formula & case & method & remark & result \\
\hline
CH$_3$CCHC(C)O/Mo(321) & - & optB88-vdW//rev-vdW-DF2 & the same calculation in rev-vdW-DF2 missed its lab check & ΔE$_{form}$ with CH$_4$, H$_2$O and H$_2$ gases as the energy reference 3.20 eV \\
an isolated pair of neutral Y and W atoms & lowest electronic state found, the interaction energy over the bare nuclei's repulsion & scalar-relativistic r2SCAN & not checked against measurements; lacks spin-orbit coupling, which matters here & screening function of the repulsive pair potential at 1.1 Å 0.00366; screening function of the repulsive pair potential at 1.2 Å 0.00250; screening function of the repulsive pair potential at 1.3 Å 0.00169; screening function of the repulsive pair potential at 1.4 Å 0.00111; screening function of the repulsive pair potential at 1.5 Å 0.000701; screening function of the repulsive pair potential at 1.6 Å 0.000422 \\
the gas-phase ion-pair formation e⁻ + Ge(allyl)Cl3 → Ge(allyl)Cl2⁺ + Cl⁻ + e⁻ & - & B2GP-PLYP-D3(BJ)//ωB97X-D3(BJ) & not checked against measurements & 0 K thermochemical limit for the reaction 7.92 eV \\
amorphous MoO3 with 4.1 OH per nm² (a model of molybdenum's native oxide) & reaction O-H* + MoCl5 → O-MoCl4* + HCl at a full inhibitor layer of aniline (bound by aniline + OH* → C6H6N* + H2O; 2.7 per nm²), 1.46 nm² cell & r2SCAN+rVV10 & not checked against measurements; a structure isn't fully relaxed; one patch of a glass that a learned potential made & ΔE$_{rxn}$ (separated reactants → adsorbed products) -1.03 eV \\
reaction Ni(acac)2* → Ni(CH3C(O)CC(CH3)O)(acac)* + H* on Al/Ni-terminated NiAl(110) precovered with 2.4 CH3 per nm² & 1.64 nm² cell, acac: acetylacetonate & optB88-vdW//rev-vdW-DF2 & the same calculation in rev-vdW-DF2 missed its lab check on clean surfaces' barriers; any barrier to entering the layer is left out & E$_{TS}$ relative to the gas-phase reactant 0.04 eV \\
the gas-phase reaction Te(OH)2 → Te(OH) + OH & - & PBE0-D3(BJ) & - & reactant Te-O distance to the leaving group 1.949 Å; sum of Wiberg-Mayer bond orders to the leaving ligand 0.83; relaxed force constant of the cleaved bond, before cleavage 338 N/m; sum of Bader atomic charges over the leaving ligand in the reactant -0.56 e; electronic dissociation energy to unrelaxed fragments 302 kJ mol⁻¹ \\
rocksalt zirconium monophosphide & - & GGA-PBEsol & not checked against measurements & combined area of the spin-up and spin-down Fermi surfaces 32.4 Å⁻²; mean Fermi velocity v$_F$ 8.39 ×10⁵ m/s; electronic density of states at the Fermi energy, N(E$_F$) 0.455 states/(eV atom) \\
tetragonal (P42/nmc) ZrO2 with Zn on 3.12% of the cation sites and compensating vacancies on 1.56% of the O sites & clamped to the polar phase's (111) plane at +2% biaxial strain, in its own lowest orientation, one quasi-random Zr31ZnO63 cell & DFT-LDA & not checked against measurements; the tetragonal cell is distorted, and is tetragonal only on average & shortest cell edge in the pseudocubic setting 5.069 Å; intermediate pseudo-cubic cell parameter 5.071 Å; longest pseudocubic axis 5.163 Å \\
the reaction Ta(NH2)F3* → TaF3* + NH2* on N-terminated ε-TaN(10-11) & - & RPBE//rev-vdW-DF2 & this method puts whole depositions too far uphill & reaction energy with each species adsorbed separately -0.21 eV \\
interstitial F in amorphous In-Ga-Zn oxide (In:Ga:Zn = 2:1:3) & Fermi level at the conduction band minimum, against ½F2 & HSE & a learned potential made the glass; not checked against measurements & standard deviation of the formation energy over sites, charge state -1 0.23 eV \\
oxygen vacancy with 2 neighboring O replaced by 2 N near the interface between amorphous SiO$_2$ and amorphous InGaZnO$_4$ (model 2) & 0.4 Å into the amorphous SiO2 from interface 1 & TASK & one site in one model; shallow levels aren't counted; a nearby site is lower; a lower state of another sort isn't counted; includes a wider rearrangement of the stack & thermodynamically stable charge state with E$_F$ at the valence band maximum of amorphous InGaZnO$_4$ 1 e; stable charge state at the CBM of amorphous InGaZnO$_4$ 0.00 e \\
zinc- and hafnium-codoped wurtzite AlN, with 16.7% and 16.7% of cation sites occupied, respectively & (0001) film at -1% biaxial strain, one quasi-random Al32Zn8Hf8N48 cell & DFT-LDA & the same calculation in r2SCAN+rVV10 missed its lab check & piezoelectric coupling coefficient k$_t$^2 11.4 % \\
a-InGaZnO$_4$ obtained at a quenching rate of 270 K ps⁻¹ & Zn atom (bonded to 4 O at 1.91 to 2.12 Å), defect-free, quenched sample 4 & r2SCAN with semicore states & such values missed their lab check; a learned potential made the glass & ⁶⁷Zn NQCC (C_Q) 21.3 MHz \\
dissociation of adsorbed CH$_3$CHCH into CH$_3$CCH* and H* on Si-terminated NbSi$_2$(10-12) & - & r2SCAN+rVV10//rev-vdW-DF2 & the same calculation in rev-vdW-DF2 missed its lab check & energy barrier for the surface reaction from the adsorbed initial state 0.66 eV \\
free-standing ZrO$_2$ slab (parent phase: monoclinic P21/c, orientation: (111), cation layers: 8) & with 4 H2O taken up on each face per 49 Å² cell & LDA on r2SCAN+rVV10 geometries & not checked against measurements; sensitive to the arrangement of H & absolute electrostatic potential energy difference between the vacuum regions on either side of the slab 0.00 eV \\
HCl-exposed hydroxylated m-HfO$_2$(001) (starting surface 7.6 bridging OH/nm², HCl uptake 3.8 per nm²) & removal of one surface atom as H2O(g), 1.05 nm² cell & RPBE//r2SCAN+rVV10 & not checked against measurements; an upper bound & E$_{rem}$, lowest value among the sites found, any ligands sourced from the surface 0.43 eV \\